Calculated properties

Q: What does rev-vdW-DF2 give for NbReTe4 [P3m1]?
A: The density of states within about 0.2 eV of the Fermi level is 0.738 states/eV per atom, the spin polarisation near the Fermi level is 29.85 % and the largest spin moment on one atom is 0.797 μB.

Task: estimate the rSCAN result for Fe4SrKAs4 [C2/m].
Answer: density of states within about 0.2 eV of the Fermi level 0.766 states/eV per atom

Q: What does LDA give for Cu2SeI2 [Pmmm]?
A: The density of states within about 0.2 eV of the Fermi level is 0.999 states/eV per atom.

Q: What does PBE+D3(BJ) give for InS [F-43m] (at 1.5 GPa)?
A: The density of states within about 0.2 eV of the Fermi level is 0.587 states/eV per atom, the mean Fermi velocity is 4.574 10⁵ m/s and the enthalpy relative to the C2/m structure is 383.9 meV/atom.

Task: estimate the WC result for W2MoGeSi5 [Cm].
Answer: density of states within about 0.2 eV of the Fermi level 0.113 states/eV per atom

Q: What does PBE give for BiCu3 [Fm-3m]?
A: The density of states within about 0.2 eV of the Fermi level is 0.346 states/eV per atom and the mean Fermi velocity is 7.827 10⁵ m/s.

Task: estimate the LAK result for MoTi [Pm-3m].
Answer: density of states within about 0.2 eV of the Fermi level 1.877 states/eV per atom, mean Fermi velocity 4.004 10⁵ m/s and energy relative to the Cmmm structure 85.76 meV/atom

Q: What does PBEsol give for BiAuPI [R3m]?
A: The density of states within about 0.2 eV of the Fermi level is 0.141 states/eV per atom.

Q: What does PBE give for In2TeN [R-3m]?
A: The density of states within about 0.2 eV of the Fermi level is 0.385 states/eV per atom and the mean Fermi velocity is 7.075 10⁵ m/s.

Q: What does r2SCAN give for TiAl2 [Cmmm] (-3.6% biaxial strain in the (001) plane, other dimensions held)?
A: The density of states within about 0.2 eV of the Fermi level is 0.358 states/eV per atom, the energy relative to the unstrained cell is 39.61 meV/atom and the mean in-plane stress, positive in tension is -12.18 GPa.

Q: What does PBE give for SiGe [P2/c] (+4.5% biaxial strain in the (001) plane)?
A: The density of states within about 0.2 eV of the Fermi level is 0.401 states/eV per atom, the energy relative to the unstrained cell is 32.46 meV/atom and the mean in-plane stress, positive in tension is 5.757 GPa.

Q: What does PBE give for GeGa2Te4 [I-4m2]?
A: The density of states within about 0.2 eV of the Fermi level is 0.571 states/eV per atom.